DFT results

At the r2SCAN meta-GGA level, Eu2H3Cl [P-3m1] shows a slope of Eg versus pressure of -65.3 meV/GPa, a calculated volumetric deformation potential of the energy gap of 2.85 eV, a calculated rate of change of the minimum vertical gap with the natural logarithm of volume of 2.82 eV, a normalized volume derivative of the magnetic moment, (V/M)(dM/dV) of 0.00 and a bulk modulus of 43.6 GPa.
According to r2SCAN+U, NiAu2GeO4 [P2/m] has a slope of Eg versus pressure of 7.9 meV/GPa, a calculated volumetric deformation potential of the energy gap of -1.32 eV, a calculated rate of change of the minimum vertical gap with the natural logarithm of volume of -2.43 eV, a normalized volume derivative of the magnetic moment, (V/M)(dM/dV) of 0.01 and a bulk modulus of 168 GPa.
At the r2SCAN+U level, manganese chromate [Cmcm, orthorhombic] shows a slope of Eg versus pressure of -102 meV/GPa, a calculated volumetric deformation potential of the energy gap of 5.81 eV, a calculated rate of change of the minimum vertical gap with the natural logarithm of volume of 5.81 eV, a normalized volume derivative of the magnetic moment, (V/M)(dM/dV) of -0.15 and a bulk modulus of 57.2 GPa.
According to r2SCAN+U, SFMO [P2₁/c, monoclinic] has a slope of Eg versus pressure of -12.9 meV/GPa, a calculated volumetric deformation potential of the energy gap of 2.18 eV, a calculated rate of change of the minimum vertical gap with the natural logarithm of volume of 1.51 eV, a normalized volume derivative of the magnetic moment, (V/M)(dM/dV) of 0.18 and a bulk modulus of 169 GPa.